{"formula": "VPO4·H2O", "sg": "C2/c", "xc": "r²SCAN+U+rVV10", "volume [Å³/atom]": 10}
{"formula": "Sn", "sg": "#12", "xc": "r²SCAN", "density [g/cm³]": 5.70, "energy above competing phases [meV/atom]": 49, "cohesive energy [eV/atom]": 3.21, "states at Fermi level [per eV per atom]": 0.11, "observed": "Sn (phase not stated): cohesive energy 301 kJ/mol (atomization enthalpy at 0 K); Sn (white tin (β, body-centred tetragonal), I41/amd): density 7.3 g/cm³"}
{"formula": "Au2SnBr2F4", "sg": "#69", "xc": "HSE06", "calculated band gap [eV]": 0.3}
{"formula": "U4CoGa12", "sg": "#229", "xc": "r²SCAN", "energy of formation [eV/atom]": -0.4}
{"formula": "CsNaThF6", "sg": "#9", "xc": "r²SCAN", "density [g/cm³]": 5.06, "cohesive energy [eV/atom]": 5.24}
{"formula": "Mn2O(PO4)", "sg": "#15", "xc": "r²SCAN+rVV10", "calculated least direct gap [eV]": 0.64}
{"formula": "Be6B2O9", "sg": "#1", "xc": "r²SCAN", "net moment [μB/atom]": 0.0}
{"formula": "AlCrVS4", "sg": "#26", "case": "element: Cr", "xc": "r²SCAN+U+V", "mean U by linear response in r2SCAN [eV]": 5.59, "mean V to the ligands by linear response in r2SCAN [eV]": 0.30}
{"formula": "S", "sg": "P3121", "xc": "r²SCAN+rVV10", "density [g/cm³]": 2.24, "cohesive energy [eV/atom]": 3.05, "observed": "S (Fddd): cohesive energy 277 kJ/mol; S (S8 molecular solid, Fddd): density 2.07 g/cm³ (298 K)"}
{"formula": "Cu3Zn2V2O10", "sg": "#164", "xc": "r²SCAN", "energy of formation [eV/atom]": -1.7}
{"formula": "NaBiGa2O6", "sg": "#146", "xc": "r²SCAN", "density [g/cm³]": 6.86, "energy above competing phases [meV/atom]": 75, "cohesive energy [eV/atom]": 4.22}
{"formula": "MgAl2S4", "sg": "#7", "xc": "PBEsol, harmonic", "lowest optical phonon at Γ (negative if imaginary) by PBEsol [cm⁻¹]": 85, "highest phonon at Γ without the LO shift by PBEsol [cm⁻¹]": 469, "lowest phonon among the waves that double the cell (negative if imaginary) by PBEsol [cm⁻¹]": 57, "most imaginary phonon (negative, or 0 if there is none) by PBEsol [cm⁻¹]": 0, "top of the phonon spectrum by PBEsol [cm⁻¹]": 505, "mean phonon frequency by PBEsol [cm⁻¹]": 268}
{"formula": "Si3As4S12", "sg": "#215", "xc": "r²SCAN", "volume [Å³/atom]": 42}
{"formula": "TiFeB", "sg": "#62", "xc": "GGA-PBEsol", "net moment [μB/atom]": 0.0}
{"formula": "VMnNi2Sb2", "sg": "#115", "case": "transition: Curie", "xc": "PBE force theorem, mean field", "mean-field Curie temperature by the force theorem [K]": 640}
{"formula": "Mn2FeSbO6", "sg": "#146", "xc": "r²SCAN+rVV10", "density [g/cm³]": 5.73, "energy above competing phases [meV/atom]": 22, "cohesive energy [eV/atom]": 5.01, "observed": "Mn2FeSbO6 (ilmenite type, R-3): density 5.63 g/cm³"}